Calculated properties

## Sc2Ga2GeO8 (C2/m), neutral Sc vacancy, 26-atom cell
TASK results
total spin moment ms of the cell: 3 μ_B
maximum site-projected spin moment: 0.778 μ_B

## barium aluminum nitride (Ba3AlN3) (#176), neutral point defect v_{Ba}, 42-atom cell
vdW-DF-cx results
remark: doubtful: the moment doesn't fit the electron count, so bands are partly filled on this k-mesh
total spin moment ms of the cell: 1.499 μ_B
maximum site-projected spin moment: 0.376 μ_B

## In2MgGeO6 (#146), neutral point defect v_{In} (site 2 of 2), 40-atom cell
LDA results
total spin moment ms of the cell: 3 μ_B
maximum site-projected spin moment: 0.543 μ_B

## ordered Ga0.75Al0.25P (#156), point defect Pb_{Al} (site 1 of 2), 1 in 6
B1WC results
remark: doubtful
total spin moment ms of the cell: 0.500 μ_B
maximum site-projected spin moment: 0.060 μ_B

## Mg2SiO4 (Fd-3m), Co substituting for Mg, 1 in 16
PBEsol+SOC results
total spin moment ms of the cell: 2.997 μ_B
maximum site-projected spin moment: 2.517 μ_B
maximum absolute local orbital moment: 0.779 μ_B

## potassium gold iodide (K5AuI4) (#139), neutral point defect v_{K} (next to 4 Au and 2 I), 30-atom cell
SCAN+rVV10 results
remark: doubtful
total spin moment ms of the cell: 0.333 μ_B
maximum site-projected spin moment: 0.059 μ_B

## Hf2CN4 (#164), point defect Bi_{Hf}, 1 in 8
r2SCAN results
total spin moment ms of the cell: 1 μ_B
maximum site-projected spin moment: 0.149 μ_B

## francium cadmium selenide (Fr2CdSe2) (#72), neutral point defect v_{Cd}, 30-atom cell
r²SCAN+D3(BJ)-ATM results
total spin moment ms of the cell: 2 μ_B
maximum site-projected spin moment: 0.330 μ_B

## SnRbSe2S (#2), point defect P_{Se} (5-fold site), 1 in 12
LDA results
total spin moment ms of the cell: 1 μ_B
maximum site-projected spin moment: 0.631 μ_B

## Mg3BN3 (#123), point defect Mn_{Mg} (5-fold site), 1 in 24
r2SCAN results
total spin moment ms of the cell: 5 μ_B
maximum site-projected spin moment: 3.938 μ_B

## Ga2In4As3Sb3 (#156), neutral point defect v_{Sb} (site 2 of 3), 36-atom cell
r2SCAN results
remark: doubtful
total spin moment ms of the cell: 0.340 μ_B
maximum site-projected spin moment: 0.031 μ_B

## FrMnF3 (Pm-3m), Fe substituting for Mn, 1 in 6
r²SCAN+rVV10 results
total spin moment ms of the cell: 1 μ_B
maximum site-projected spin moment: 4.442 μ_B